Calculated properties

Y$_2$SnC (space group R$\bar{3}$m, rhombohedral), neutral vacant Sn site, cell size N$_{atoms}$ = 28; r2SCAN meta-GGA; largest displacement magnitude among host-lattice atoms: 0.288 Å
dilithium peroxide (space group P4$_2$/mnm, tetragonal), neutral vacant O site, cell size N$_{atoms}$ = 32; r2SCAN meta-GGA; largest displacement magnitude among host-lattice atoms: 0.731 Å
PtCu$_3$ (space group Pm$\bar{3}$m, cubic), neutral interstitial O, cell size N$_{atoms}$ = 32; r2SCAN meta-GGA; largest displacement magnitude among host-lattice atoms: 0.177 Å
NbSeO$_5$ (space group P1, triclinic), neutral interstitial Ar, cell size N$_{atoms}$ = 28; GGA-PBEsol; largest displacement magnitude among host-lattice atoms: 0.901 Å
V$_7$Al (space group Cmmm, orthorhombic), neutral vacant Al site, cell size N$_{atoms}$ = 32; r2SCAN meta-GGA; largest displacement magnitude among host-lattice atoms: 0.230 Å
MgMnCo$_3$O$_8$ (space group C2, monoclinic), neutral interstitial He, cell size N$_{atoms}$ = 26; GGA-PBEsol; largest displacement magnitude among host-lattice atoms: 0.028 Å
NbW2MoB4 (space group Amm2), neutral B vacancy (site 1 of 3), 24-atom cell; r2SCAN meta-GGA; largest displacement magnitude among host-lattice atoms: 0.032 Å
SrNi4SbAs2 (space group P4/mmm), neutral H interstitial, 32-atom cell; r2SCAN meta-GGA; largest displacement magnitude among host-lattice atoms: 0.484 Å
Ti$_5$In$_3$ (space group P6$_3$/mcm, hexagonal), neutral interstitial N, cell size N$_{atoms}$ = 32; r2SCAN meta-GGA; largest displacement magnitude among host-lattice atoms: 0.127 Å
HfVO$_4$ (space group P2/c, monoclinic), neutral vacant O site (4-fold site), cell size N$_{atoms}$ = 24; r2SCAN meta-GGA; largest displacement magnitude among host-lattice atoms: 0.091 Å
Mg$_5$NiO$_6$ (space group C2/m, monoclinic), neutral interstitial H, cell size N$_{atoms}$ = 36; r2SCAN meta-GGA; largest displacement magnitude among host-lattice atoms: 0.251 Å
TiNbZn$_2$ (space group P4/mmm, tetragonal), neutral interstitial C, cell size N$_{atoms}$ = 32; r2SCAN meta-GGA; largest displacement magnitude among host-lattice atoms: 0.090 Å
Li$_5$AlS$_4$ (space group P2$_1$/m, monoclinic), neutral interstitial Al, cell size N$_{atoms}$ = 40; r2SCAN meta-GGA; largest displacement magnitude among host-lattice atoms: 1.236 Å
Sr$_2$Ir$_3$PtGa$_4$ (space group P$\bar{4}$m2, tetragonal), neutral interstitial Pt, cell size N$_{atoms}$ = 30; r2SCAN meta-GGA; largest displacement magnitude among host-lattice atoms: 0.499 Å
Ca$_3$Pt$_2$Ge$_3$ (space group P2$_1$/m, monoclinic), neutral vacant Ge site (9-fold site), cell size N$_{atoms}$ = 32; r2SCAN meta-GGA; largest displacement magnitude among host-lattice atoms: 0.344 Å
Ca2Ir4ZnP3 (space group P-4m2), neutral Ca interstitial, 30-atom cell; r2SCAN meta-GGA; largest displacement magnitude among host-lattice atoms: 1.569 Å
Y$_5$TeSe$_5$ (space group P$\bar{1}$, triclinic), neutral interstitial Kr, cell size N$_{atoms}$ = 33; r2SCAN meta-GGA; largest displacement magnitude among host-lattice atoms: 0.404 Å
K$_6$MnTe$_4$ (space group P6$_3$mc, hexagonal), neutral vacant Te site (8-fold site), cell size N$_{atoms}$ = 44; r2SCAN meta-GGA; largest displacement magnitude among host-lattice atoms: 0.236 Å
Rb4AuBr3 (space group Cmmm), neutral Rb interstitial, 32-atom cell; r2SCAN meta-GGA; largest displacement magnitude among host-lattice atoms: 0.545 Å
SiGe (space group R3, rhombohedral), neutral interstitial H, cell size N$_{atoms}$ = 48; r2SCAN meta-GGA; largest displacement magnitude among host-lattice atoms: 0.474 Å
Sn$_3$Si$_4$C$_3$ (space group P1, triclinic), neutral vacant C site (site 3 of 3), cell size N$_{atoms}$ = 30; r2SCAN meta-GGA; largest displacement magnitude among host-lattice atoms: 1.311 Å
Y$_6$PdIn$_2$ (space group P$\bar{6}$2m, hexagonal), neutral interstitial In, cell size N$_{atoms}$ = 27; r2SCAN meta-GGA; largest displacement magnitude among host-lattice atoms: 2.143 Å
WB4 (space group P63/mmc), neutral B interstitial, 40-atom cell; r2SCAN meta-GGA; largest displacement magnitude among host-lattice atoms: 0.053 Å
LaZnHfAs$_3$ (space group P2$_1$/m, monoclinic), neutral interstitial Zn, cell size N$_{atoms}$ = 24; r2SCAN meta-GGA; largest displacement magnitude among host-lattice atoms: 0.129 Å
Mg$_3$Cd$_3$Zn$_2$S$_8$ (space group P$\bar{4}$, tetragonal), neutral interstitial Zn, cell size N$_{atoms}$ = 32; r2SCAN meta-GGA; largest displacement magnitude among host-lattice atoms: 0.226 Å
PdAl6Ge2 (space group P31m), neutral H interstitial, 27-atom cell; GGA-PBEsol; largest displacement magnitude among host-lattice atoms: 0.674 Å
LiSrCuF$_6$ (space group P312, trigonal), neutral interstitial He, cell size N$_{atoms}$ = 27; HSE06 hybrid DFT; largest displacement magnitude among host-lattice atoms: 0.040 Å
MgIr$_2$In (space group P4/mmm, tetragonal), neutral interstitial H, cell size N$_{atoms}$ = 32; r2SCAN meta-GGA; largest displacement magnitude among host-lattice atoms: 0.084 Å
Pb2AuI7 (space group P-1), neutral I interstitial, 30-atom cell; r2SCAN meta-GGA; largest displacement magnitude among host-lattice atoms: 0.255 Å
Cs$_2$Li$_4$AsSb (space group Pmm2, orthorhombic), neutral vacant Cs site (16-fold site), cell size N$_{atoms}$ = 32; r2SCAN meta-GGA; largest displacement magnitude among host-lattice atoms: 0.173 Å
LaHBr$_2$ (space group P6$_3$/mmc, hexagonal), neutral interstitial O, cell size N$_{atoms}$ = 32; r2SCAN+D3(BJ); largest displacement magnitude among host-lattice atoms: 1.220 Å
HfTa$_5$C$_5$ (space group C2/m, monoclinic), neutral interstitial N, cell size N$_{atoms}$ = 33; r2SCAN meta-GGA; largest displacement magnitude among host-lattice atoms: 0.054 Å